DFT results

Task: estimate the r2SCAN+U result for Ag2CdO4 (space group I41/amd).
Answer: total magnetic moment per atom 0.00 μB per atom

Q: What does PBEsol give for an Y6As5(10-1) slab (space group C2/m)?
A: The WF is 3.56 eV.

Q: What does HSE06+D3 give for Ag2InGaTe4 (space group I-4)?
A: The ΔE_f is -0.30 eV atom⁻¹.

Q: What does isotropic Eliashberg theory in r2SCAN give for Nd3B2N3 (space group Cmmm)?
A: The superconducting critical temperature T_c from the isotropic Eliashberg equations is 9.4 K.